With r2SCAN+rVV10, we obtain for a (001) slab of ordered Hg0.25Cd0.75Te in P-4m2 (outermost layer a half layer of Hg, subsurface Te, from the bulk band edges) an ionization energy of 5.2 eV.
With HSE, we obtain for a (31-2) slab of SbSe2 in C2/m (outermost layer Se, subsurface Se, Se and SbSe, from the bulk band edges) an ionization energy of 5.2 eV.
With HSE, we obtain for a (101) slab of barium manganese arsenide (BaMn2As2) in I4/mmm (outermost layer As, subsurface Mn, from the bulk band edges) an ionization energy of 4.9 eV.
With HSE, we obtain for a (10-11) slab of AgLaO2 in P6_3/mmc (outermost layer a half layer of La, subsurface O, from the bulk band edges) an ionization energy of 4.6 eV.
Calculations on a (100) slab of ordered Cd0.25Zn0.75Se in Amm2 (outermost layer CdZnSe2, subsurface Zn2Se2, from the bulk band edges) with r2SCAN+rVV10 yield an ionization energy of 5.8 eV.
Calculations on the (110) surface of In5As3S3 in Pmm2 (ending in half a plane of In over S, from the bulk band edges) with r2SCAN+rVV10 yield an ionization energy of 5.5 eV.
With r²SCAN, we obtain for a (100) slab of lanthanum calcium borate (CaLa2B10O19) in C2 (outermost layer B, subsurface O, from the bulk band edges) an ionization energy of 7.2 eV.
With r2SCAN+rVV10, we obtain for a (11-20) slab of ordered Sn0.125Ge0.875Te in R3m (outermost layer SnGe3Te4, subsurface Ge4Te4, from the bulk band edges) an ionization energy of 4.5 eV.
Calculations on a (11-23) slab of Ir3LaSi7 in R-3c (outermost layer Si, subsurface La, from the bulk band edges) with r²SCAN yield an ionization energy of 3.3 eV.
Calculations on a (201) slab of melilite-type Be2Pr2GeO7 (outermost layer a half layer of O, subsurface a half layer of O and O, from the bulk band edges) with HSE (remark: 4f levels left out) yield an ionization energy of 7.0 eV.
Calculations on a (11-2) slab of SrHfAs2O8 in C2/m (outermost layer O, subsurface O and O, from the bulk band edges) with HSE yield an ionization energy of 8.8 eV.
With r2SCAN+rVV10, we obtain for a (010) slab of C3H12NNaO8P2 in P-1 (outermost layer O, subsurface H, from the bulk band edges) an ionization energy of 7.1 eV.
Calculations on a (110) slab of Ti2MnO4 in I4_1/a (outermost layer O, subsurface Ti2O2, from the bulk band edges) with r2SCAN+U yield an ionization energy of 3.7 eV.
Calculations on a (110) slab of calcium manganese diphosphate (CaMnP2O7) in P-1 (outermost layer 2 O, subsurface Mn, from the bulk band edges) with r2SCAN+U yield an ionization energy of 7.0 eV.
With HSE, we obtain for a (0001) slab of ScSiSe3 in R-3 (outermost layer 3 Se, subsurface Si, from the bulk band edges) an ionization energy of 6.7 eV.
Calculations on the (11-2) surface of KGaCr2O8 in C2/m (ending in O over O and 2 O, from the bulk band edges) with r²SCAN yield an ionization energy of 8.2 eV.
Calculations on the (2-1-13) surface of Li8PbO6 in R-3 (ending in Li over Li, Li and 2 O, from the bulk band edges) with r²SCAN yield an ionization energy of 5.0 eV.
With HSE, we obtain for a (100) slab of rubidium chlorochromate (RbCrO3Cl) in P2_1/c (outermost layer Cl, subsurface CrO, from the bulk band edges) an ionization energy of 8.7 eV.
Calculations on the (11-20) surface of AlCr3VS8 in R3m (ending in half a plane of Cr2S4 over AlCrVS4, from the bulk band edges) with HSE yield an ionization energy of 6.5 eV.
Calculations on a (101) slab of Tm2BaS4 in Pnma (outermost layer S, subsurface S, Tm, S and S, from the bulk band edges) with r2SCAN+rVV10 (remark: 4f levels left out) yield an ionization energy of 6.4 eV.
Calculations on the (11-20) surface of PKU-5 (Al4B6O15) (ending in O over Al, from the bulk band edges) with HSE yield an ionization energy of 9.1 eV.
With HSE, we obtain for a (010) slab of La2LiSbO6 in P2_1/c (outermost layer O, subsurface O, from the bulk band edges) an ionization energy of 7.4 eV.
With HSE, we obtain for a (10-2) slab of hafnium(IV) selenite (Hf(SeO3)2) in P2_1/c (outermost layer O, subsurface O and O, from the bulk band edges) an ionization energy of 9.0 eV.
With r²SCAN, we obtain for a (110) slab of Al3LaO6 in C2/c (outermost layer O, subsurface LaAlO2, from the bulk band edges) an ionization energy of 8.3 eV.